Simulation summary

Formula  Case  Theory  Remark  ¹⁷O quadrupole coupling C_Q (eQV_zz/h) [MHz]
amorphous InGaZnO4  O atom (bonded to 3 In; 3.15 Å from the defect) at interstitial H (charge -1; as H on metal; nearest metals Zn at 1.7 Å, Zn at 1.7 Å, Ga at 2.2 Å, In at 2.8 Å and In at 3.0 Å)  LAK on r²SCAN geometries  such values missed their lab check; a learned potential made the glass; usually not the lowest form at this charge  2.62